We ran r²SCAN+SOC on a substitutional lead impurity at the indium site in Pt7In (Fm-3m) (1 out of 4) and found that its DOS within ~0.4 eV of E_F is 0.938 states/eV per atom.

We ran DFT-HSE06 on a substitutional zirconium impurity at the vanadium site in corundum-type V2O3 (R-3c) (1 out of 16) and found that its DOS within ~0.4 eV of E_F is 0.005 states/eV per atom, its net μ_spin per cell is 31 μ_B and its largest on-site spin moment is 1.957 μ_B.

When a neutral palladium-site vacancy in Ba2Pd6BAs (C2/m) (supercell of 30 atoms) is calculated with DFT-HSE06, the DOS within ~0.4 eV of E_F is 0.371 states/eV per atom.

When a neutral N vacancy (next to 2 Mo and 4 Zr) in Zr3MoC2N2 (P1) (32-atom cell) is calculated with DFT-r2SCAN, the DOS within ~0.4 eV of E_F is 0.351 states/eV per atom.

We ran DFT-PBEsol on Mg6La2Si3 (P31m) and found that its DOS within ~0.4 eV of E_F is 0.234 states/eV per atom.

We ran OFR2 on RhIn5 (I4/mcm) and found that its DOS within ~0.4 eV of E_F is 0.411 states/eV per atom.

When a neutral hydrogen interstitial in Hf3Co2Ni2Si5 (Pmm2) (supercell of 24 atoms) is calculated with DFT-HSE06, the DOS within ~0.4 eV of E_F is 0.304 states/eV per atom.

We ran SG4 on Ni3Au2CuSn6 (P-3m1) and found that its DOS within ~0.4 eV of E_F is 0.435 states/eV per atom.

When a neutral indium-site vacancy (9-fold site) in Ca3In4Ge2 (P31m) (supercell of 27 atoms) is calculated with DFT-r2SCAN, the DOS within ~0.4 eV of E_F is 0.321 states/eV per atom.

When TiCu3Zn4 (P4/mmm) is calculated with DFT-PBEsol, the DOS within ~0.4 eV of E_F is 0.487 states/eV per atom.

When a substitutional sodium impurity at the tantalum site in 1T-TaS2 (11.1% Na doping) is calculated with DFT-HSE06, the DOS within ~0.4 eV of E_F is 0.299 states/eV per atom.

When a neutral nitrogen-site vacancy (site 3 of 5) in TaWMo3N5 (P3m1) (supercell of 40 atoms) is calculated with OFR2, the DOS within ~0.4 eV of E_F is 0.483 states/eV per atom.